DFT results

- AlGe in Cmc21: r²SCAN C44 46.2 GPa, C55 14.6 GPa, C66 24.9 GPa
- AuSc in Pm-3m, cubic: r²SCAN C11 154 GPa, C12 98.1 GPa, C44 54.7 GPa
- YRu2Zn20 in Fd-3m: r²SCAN C11 180 GPa, C12 69.1 GPa, C44 65.1 GPa
- Rh2SiSb in P2_1/m, monoclinic: r²SCAN C44 81.4 GPa, C55 99.7 GPa, C66 86.1 GPa, C15 -17.0 GPa, C25 -13.2 GPa, C35 19.5 GPa